DFT results

BaRh2P2 [I4/mmm, #139], Fe incorporated on the Rh sublattice, substituted fraction x = 1/10
functional: PBEsol
substitutional energy: 0.09 eV

Ag2CuTaTe4 [P-42m, #111]
functional: MS1
ΔH_f: -0.26 eV/atom

Mg2Pt5Sb [Pbam, #55], As incorporated on the Sb sublattice, substituted fraction x = 1/4
functional: HSE06
D(E) averaged from about 0.4 eV below to about 0.4 eV above E_F: 0.281 states/eV per atom

Pd3Au2Cu3 [Pmmm, #47]
functional: HSE06
D(E) averaged from about 0.4 eV below to about 0.4 eV above E_F: 0.297 states/eV per atom

Pb3Sn2S3Te2 [Cm, #8], P incorporated on the S sublattice (next to 5 Pb and 1 Sn), substituted fraction x = 1/9
functional: r²SCAN
a-axis lattice constant: 14.21 Å
b: 4.321 Å
unit-cell parameter c: 10.86 Å
average distance from the impurity site to the 6 nearest atoms: 2.914 Å
lattice volume change on a per-atom basis: -2.196 %

HfZr2SnSe8 [P-3m1, #164], Nb incorporated on the Hf sublattice, substituted fraction x = 1/4
functional: rVV10
remark: doubtful
total spin magnetic moment of the cell: 1 μ_B

AgZn2GaS4(100) surface [I-42m, #121], 13.7 Å thick
functional: HSE06
calculated E_g: 2.30 eV

Sr2MgAg [Fm-3m]
functional: r²SCAN
a-axis lattice constant: 8.090 Å

Co3Si [P63/mmc, #194], In incorporated on the Co sublattice, substituted fraction x = 1/18
functional: vdW-DF3-opt2
D(E) averaged from about 0.4 eV below to about 0.4 eV above E_F: 1.266 states/eV per atom

Cu8GaAl2 [P-1, #2]
functional: PBEsol
remark: doubtful: it relaxed to a cell whose proportions differ from the given one's by over 8%
bulk modulus K: 149 GPa

h-gallium(II) telluride, In incorporated on the Te sublattice, substituted fraction x = 1/16
functional: r²SCAN+rVV10
remark: doubtful: it includes the strain energy of another functional's geometry
substitutional energy: 2.33 eV

Pt4TiSi3 [Cmm2, #35]
functional: PET-OMat-S (machine-learned potential)
remark: doubtful: the cells may differ in a second way, such as a distortion that only some of them made, so their differences needn't come from the stated change
ΔH_f: -0.59 eV/atom